Computed values

| Crystal | Symmetry | Case | Method | Remark | Result |
|---|---|---|---|---|---|
| BaTe (barium monotelluride) | Pm3̄m | As_{Te} defect, 1 of 16 replaced | r2SCAN+D3(BJ) | doubtful: the moment doesn't fit the electron count, so bands are partly filled on this k-mesh | total spin magnetic moment of the cell 0.778 Bohr magnetons; max. atomic spin moment ms 0.394 Bohr magnetons |
| MgGa2SnN4 | Pm | neutral Mg-on-Sn antisite, 32-atom cell | revTPSS | doubtful: the moment doesn't fit the electron count, so bands are partly filled on this k-mesh | total spin magnetic moment of the cell 1.861 Bohr magnetons; max. atomic spin moment ms 0.509 Bohr magnetons |
| KCdN₃O₆ | R3 | V_{N}⁰ defect, 33 atoms/cell | r2SCAN+D3(BJ) | - | total spin magnetic moment of the cell 1 Bohr magnetons; max. atomic spin moment ms 0.387 Bohr magnetons |
| SrBi₂HfO₆ | R3 | Liᵢ⁰ defect, 30 atoms/cell | r2SCAN | - | total spin magnetic moment of the cell 1.001 Bohr magnetons; max. atomic spin moment ms 0.389 Bohr magnetons |
| Cu₂O (dicopper oxide) | Pn3̄m | Ge_{Cu} defect, x_Ge = 6.25% | optB86b-vdW | doubtful | total spin magnetic moment of the cell 0.333 Bohr magnetons; max. atomic spin moment ms 0.061 Bohr magnetons |
| RhPtPd₆ | P4/mmm | Ni_{Pd} defect (next to 8 Pd, 2 Pt and 2 Rh), 1 of 24 replaced | PBEsol | doubtful | total spin magnetic moment of the cell 4.755 Bohr magnetons |
| Cu₃AsS₄ | P4̄3m | Mn_{Cu} defect, 1 of 12 replaced | HSE03 | - | total spin magnetic moment of the cell 4.954 Bohr magnetons; max. atomic spin moment ms 4.334 Bohr magnetons |
| Mn2CoAl | F-43m | Au substituting for Co, 1 in 8 | r2SCAN | - | total spin magnetic moment of the cell 66 Bohr magnetons; max. atomic spin moment ms 3.794 Bohr magnetons |
| CsAgSnCl6 | P312 | neutral Cu interstitial, 27-atom cell | AM05 | - | total spin magnetic moment of the cell 1 Bohr magnetons; max. atomic spin moment ms 0.238 Bohr magnetons |
| Cs₂Ni₃S₄ | P6₃/mmc | As_{S} defect (site 1 of 2), 1 of 16 replaced | r2SCAN+rVV10 | - | total spin magnetic moment of the cell 1 Bohr magnetons; max. atomic spin moment ms 0.243 Bohr magnetons |
| cubic perovskite strontium metasilicate | - | Lu_{Sr} defect, 1 of 8 replaced | TASK | doubtful | total spin magnetic moment of the cell 0.399 Bohr magnetons; max. atomic spin moment ms 0.038 Bohr magnetons |
| Rb₂PoBr₆ | I4/m | V_{Po}⁰ defect, 36 atoms/cell | SCAN+rVV10 | - | total spin magnetic moment of the cell 4 Bohr magnetons; max. atomic spin moment ms 0.521 Bohr magnetons |
| Ba₃Sb₂P | P6̄2m | Sn_{Sb} defect, x_Sn = 8.33% | r2SCAN | - | total spin magnetic moment of the cell 1 Bohr magnetons; max. atomic spin moment ms 0.226 Bohr magnetons |
| VMo₂CrO₆ | R3 | W_{Cr} defect, 1 of 4 replaced | AM05 | doubtful | total spin magnetic moment of the cell 0.052 Bohr magnetons; max. atomic spin moment ms 0.017 Bohr magnetons |
| Sr₄IrO₆ | R3̄c | As_{O} defect, 1 of 24 replaced | PBEsol | - | total spin magnetic moment of the cell 2.996 Bohr magnetons; max. atomic spin moment ms 0.475 Bohr magnetons |
| M-fergusonite lutetium orthoniobate | - | P_{O} defect (3-fold site), 1 of 16 replaced | r2SCAN+D3(BJ)-ATM | - | total spin magnetic moment of the cell 1 Bohr magnetons; max. atomic spin moment ms 0.407 Bohr magnetons |
| MnAl₅ | P6̄2m | V_{Mn}⁰ defect, 36 atoms/cell | PBEsol | - | total spin magnetic moment of the cell 1.037 Bohr magnetons; max. atomic spin moment ms 0.975 Bohr magnetons |
| ordered Ga₀.₁₂₅Al₀.₈₇₅N | Amm2 | V_{Al}⁰ defect (site 3 of 5), 48 atoms/cell | r2SCAN+D3(BJ)-ATM | doubtful: the moment doesn't fit the electron count, so bands are partly filled on this k-mesh | total spin magnetic moment of the cell 0.883 Bohr magnetons; max. atomic spin moment ms 0.413 Bohr magnetons |
| RaIn2P2 | P63/mmc | neutral P interstitial, 30-atom cell | PBEsol | - | total spin magnetic moment of the cell 1 Bohr magnetons; max. atomic spin moment ms 0.194 Bohr magnetons |
| Ga6Al2N3As5 | P1 | O substituting for N (site 2 of 3), 1 in 6 | PBEsol | doubtful | total spin magnetic moment of the cell 0.196 Bohr magnetons; max. atomic spin moment ms 0.009 Bohr magnetons |
| ordered Sc₀.₃₇₅In₀.₁₂₅Al₀.₅N | Pm | V_{Al}⁰ defect (site 3 of 4), 48 atoms/cell | PBEsol | - | total spin magnetic moment of the cell 3 Bohr magnetons; max. atomic spin moment ms 0.478 Bohr magnetons |
| In₂GaN₃ | P4̄m2 | V_{In}⁰ defect (site 2 of 3), 48 atoms/cell | LDA | - | total spin magnetic moment of the cell 2.933 Bohr magnetons; max. atomic spin moment ms 0.817 Bohr magnetons |
| Rb₃CrH₆ | Fm3̄m | Sr_{Rb} defect (12-fold site), 1 of 12 replaced | PBEsol | doubtful | total spin magnetic moment of the cell 11 Bohr magnetons |
| 2H-ScCuO2 | P63/mmc | Mn substituting for Sc, 1 in 8 | PBE0 | - | total spin magnetic moment of the cell 4 Bohr magnetons; max. atomic spin moment ms 3.841 Bohr magnetons |
| Lu₂Si₂O₇ (lutetium disilicate) | C2/m | Be_{Si} defect, 1 of 6 replaced | r2SCAN+D3(BJ) | - | total spin magnetic moment of the cell 2 Bohr magnetons; max. atomic spin moment ms 0.578 Bohr magnetons |
| ZrI₃ (zirconium(III) iodide) | P3̄1m | Nᵢ⁰ defect, 24 atoms/cell | optB88-vdW | - | total spin magnetic moment of the cell 1 Bohr magnetons; max. atomic spin moment ms 0.294 Bohr magnetons |
| Cs2OsO2Cl4 | I4/mmm | S substituting for Cl, 6.25% S | MGGAC | - | total spin magnetic moment of the cell 1.007 Bohr magnetons; max. atomic spin moment ms 0.429 Bohr magnetons |
| CaVO₂ | C2/m | Ti_{V} defect, 1 of 8 replaced | PBEsol | doubtful: the moment doesn't fit the electron count, so bands are partly filled on this k-mesh | total spin magnetic moment of the cell 1.15 Bohr magnetons; max. atomic spin moment ms 2.011 Bohr magnetons |
| SrS₂ (strontium disulfide) | C2/c | Cl_{S} defect, 1 of 16 replaced | r2SCAN | doubtful | total spin magnetic moment of the cell 0.333 Bohr magnetons; max. atomic spin moment ms 0.115 Bohr magnetons |
| In₅As₃S₃ | Pm | Zn_{In} defect (next to 4 As), 1 of 15 replaced | r2SCAN+D3(BJ) | doubtful | total spin magnetic moment of the cell 0.347 Bohr magnetons; max. atomic spin moment ms 0.068 Bohr magnetons |
| orthorhombic copper metagermanate | - | Se_{Ge} defect, x_Se = 25% | LDA | not the ground state | total spin magnetic moment of the cell 0.001 Bohr magnetons; max. atomic spin moment ms 0.001 Bohr magnetons |
| barytocalcite Ba₀.₅Ca₀.₅CO₃ | - | P_{O} defect (site 4 of 4), 1 of 24 replaced | r2SCAN | doubtful: the cell isn't fully relaxed | total spin magnetic moment of the cell 1 Bohr magnetons; max. atomic spin moment ms 0.232 Bohr magnetons |